{"compound": "CS₂Ti₂", "space_group": "I4/mmm", "method": "PBE+D3(BJ)", "mass density [g/cm3]": 3.444, "⟨dNN⟩ [Å]": 2.227, "lattice parameter along the a axis [Å]": 4.048, "lattice parameter c [Å]": 10.11, "⟨dNN⟩ (Ti site, 2-fold coordination) [Å]": 2.024}
{"compound": "AlGaIn₂Se₆", "space_group": "P6̄m2", "method": "DFT-PBEsol", "mass density [g/cm3]": 5.460, "⟨dNN⟩ [Å]": 2.567, "lattice parameter along the a axis [Å]": 4.173, "lattice parameter c [Å]": 16.14, "first-shell ⟨d⟩ at the Se site [Å]": 2.604}